We ran ωB97X-D3(BJ) on gaseous NbF2Cl3⁺ (doublet, cation of: trichlorodifluoroniobium) and found that its largest Cl-Nb-F angle is 141 degrees and its F-Nb-F angle is 98 degrees.